compound & space group & system & theory & remark & result \\
\hline
hydroxylated α-cristobalite SiO$_{2}$(101) (single silanols, 4.9 OH/nm²) & - & band of the O-H stretch of weakly hydrogen-bonded OH bonded to Si (the higher in wavenumber of 2 such; one mode per cell) at the reacting site after the step Mg-O-H* + HfCl4 → Mg-O-HfCl3* + HCl (earlier: MgCp2 binds at O-H and loses Cp as CpH, then H2O replaces the grafted group's Cp with OH, releasing CpH), 1.6 nm² per periodic cell & r2SCAN+rVV10 & not checked against measurements; the product may have lower forms & integrated IR absorption intensity per cell, polarised along the surface normal 4.7 km/mol \\
rhombohedral lanthanum aluminium oxide & - & Mg$_\text{Al}$–N$_\text{O}$ complex, ground-state structure at each charge state q & DD-r2SCAN & rough, as the host's stress is far from linear; not checked against measurements & relaxation volume of the defect with charge +3, electron chemical potential at the VBM 18.2 Å³; Ω$_{rel}$ for q = +3 with E$_{F}$ at the conduction-band minimum 14.2 Å³ \\
Mo(110), with half a layer of O in threefold hollows (2×1) & - & C atom (bonded to 2 F, and to 2 Mo of the surface) of intact adsorbed CF2, coverage 0.89 per nm² & PBEsol ΔSCF on r2SCAN+rVV10 geometries & its lab check passed, but had no case like this & C 1s binding energy (referenced to the Fermi level, calibrated to one measured line) 286.23 eV \\
HfSiO4 & I41/amd & Al on Si's site next to Ti on Hf's site, charge +2, spin 3/2, about C1 symmetry, nucleus: Ti with 7 O at 1.93 to 2.30 Å, part of the defect, 4.64 Å from the atom with the most spin & hybrid DFT (HSE06) & - & net unpaired spin inside the atomic Voronoi polyhedron -0.036 electrons; atomic s spin population ρ$_{s}$ (PAW sphere) -0.002 electrons; local p-channel spin population (PAW-sphere projection) -0.004 electrons; d-orbital spin population in the atom's PAW sphere -0.034 electrons \\
F/H-terminated GaN(10$\bar{1}$0) (one F per surface Ga, one H per surface N) & - & etch step *GaF + *NH + HF(g) → *GaF-F + *NH-H (HF splitting its H-F bond over GaF and NH), A$_{cell}$ = 0.99 nm² & r2SCAN+rVV10 & - & product Ga-F bond length (new bond) 1.83 Å; product N-H bond length (new bond) 1.03 Å \\
reaction of WO$_{2}$(OH)Cl with H$_{2}$O to form WO$_{2}$(OH)$_{2}$ and HCl in the gas phase & - & - & ωB97X-D3(BJ) & - & W–Cl interatomic distance for the bond that reacts in the first reactant 2.27 Å; W–Cl Mayer bond order in the first reactant (reacting bond) 1.06; q$_{Hirshfeld}$(W) in the first reactant 0.85 e; bond distance d(H–O) (reactant 2, reacting bond) 0.96 Å; Mayer bond order of the reacting H-O bond in the second reactant 1.00 \\
In$_{0.5}$Ga$_{0.5}$P(001) 2×2 surface under H coverage & - & reaction SiH4(g) + H* → SiH3* + H2(g) (exchange with a surface group; the molecule's H atom bonds to the surface group's H atom, and the rest of the molecule stays on the surface) at a surface P atom, one hydrogen bonded to each dimer, in-plane cell area 1.28 nm² & r2SCAN+rVV10 & not checked against measurements; one random arrangement of the alloy & activation barrier relative to the adsorbed state 1.32 eV; apparent barrier referenced to separated reactants 1.05 eV; effective energy barrier including the desorption step (largest climb from any state to any later state) 1.32 eV \\
N adsorbed on clean W(110), coverage 14.2 nm⁻² & - & removal of one surface atom as W(g), 0.85 nm² slab cell & rev-vdW-DF2//r2SCAN+rVV10 & not checked against measurements; a rebuilt layer, which a real surface needn't reach; an upper bound & lowest-energy removal cost among the sites examined, any ligands taken off the surface 9.74 eV \\
O vacancy decorated with 2 F atoms near the amorphous Al$_{2}$O$_{3}$/amorphous InGaZnO$_{4}$ interface & - & z = 0.7 Å into amorphous InGaZnO$_{4}$, with z = 0 at interface 2 & DFT (r2SCAN) & one site in one model; a metastable level in HSE06; involves a charge at which the stack's own anions bond to each other; the same calculation in HSE06 missed its lab check & E(+2/+1) − E$_{V}$, with E$_{V}$ of amorphous InGaZnO$_{4}$ 0.28 eV \\
gas-phase adduct of Mo(CH$_{2}$CHCHCH$_{2}$)$_{2}$ with SiH$_{2}$Cl$_{2}$ preceding oxidative addition to form Mo(CH$_{2}$CHCHCH$_{2}$)$_{2}$(SiH$_{2}$Cl)Cl & - & spin triplet & r2SCAN-D4//ωB97X-D3(BJ) & not checked against measurements & 298 K enthalpy referenced to the isolated reactants -18.9 kJ mol⁻¹ \\
α-aluminum(III) oxide & #167 & Mg$_\text{Al}$–Zn$_\text{Al}$ complex, charge 0, spin 1, about C1 symmetry, nucleus: O with 3 Al at 1.87 to 2.00 Å and 1 Zn at 2.05 Å, 2.63 Å from the atom with the most spin & hybrid DFT (HSE06) & the sign means little, as η is near 1 & oxygen-17 quadrupole coupling constant (QCC) -2.98 MHz; electric field gradient asymmetry parameter 0.99 \\
carborundum & #186 & N on the Si sublattice at the C-terminated core of the Frank partial dislocation of vacancy character, 4H polytype, b = 1/4[0001], line direction ⟨11-20⟩, fault plane (0001), lowest-energy core found, one defect every 12.3 Å along the line & HSE06 on r2SCAN geometries & the same calculation in r2SCAN missed its lab check in Si; the clean core has a lower form, which was corrected for & E$_{b}$ to the dislocation (E$_{b}$ > 0 attractive), E$_{F}$ − E$_{VBM}$ = 0.74 eV 3.81 eV; E$_{b}$ to the dislocation (E$_{b}$ > 0 attractive), E$_{F}$ − E$_{VBM}$ = 2.27 eV 3.89 eV \\
Be-Ge co-doped h-BN-like AlN (12.5% Be, 12.5% Ge of cation sites), constrained to be planar & - & stress-free, Al$_{36}$Be$_{6}$Ge$_{6}$N$_{48}$ SQS supercell, one configuration & r2SCAN+rVV10 & - & mean atomic charge of Al from Bader analysis 2.52 e; mean atomic charge of Ge from Bader analysis 2.17 e; mean atomic charge of Be from Bader analysis 1.75 e; mean atomic charge of N from Bader analysis -2.38 e \\
the reaction Ir(MeCp)(cod)* → Ir(cyclo[C(CH2)CHCHCHCH])(cod)* + H* on Ir(111) precovered with 5.6 CO per nm² & - & 1.61 nm² cell, cod: 1,5-cyclooctadiene & harmonic transition-state theory on rev-vdW-DF2 & this method missed its lab check on clean surfaces' barriers; any barrier to entering the layer is left out; may be too fast, as any rise to the separated fragments isn't counted & log10 of the reactive uptake coefficient at 300 °C, excluding site blocking by the layer -1.7 \\
amorphous indium-gallium oxide (3:1 In:Ga) & - & O atom (bonded to 2 In and 1 Ga at 1.82 to 2.13 Å), defect-free, melt-quenched sample 8 & LAK on r2SCAN geometries & such values missed their lab check; a learned potential made the glass & ¹⁷O C_Q 5.16 MHz \\
SiHI$_{2}$ on Si-terminated NbSi$_{2}$(10$\bar{1}$2) with 3.9 preadsorbed N(CH$_{3}$)$_{2}$ per nm² & - & slab cell with a surface area of 1.53 nm² & RPBE//rev-vdW-DF2 & the same calculation in rev-vdW-DF2 missed its lab check on clean surfaces; the surface itself rearranges; a bond is so stretched that an adsorbate may be little more than its pieces; the layer rearranges into a higher form than its reference, and a lower one may exist; an adsorbed state may be short-lived & ΔE$_{form}$ with HI, SiH$_{4}$ and H$_{2}$ gases as the energy reference 0.05 eV; E$_{ads}$ − E$_{ads}$(clean surface), positive if weaker 1.55 eV \\